Calculated properties

According to r2SCAN+D3(BJ), NbW3S8 (space group C2/m) has an average distance between Nb and its 6 nearest neighbours of 2.456 Å and an average distance between W and its 6 nearest neighbours of 2.420 Å.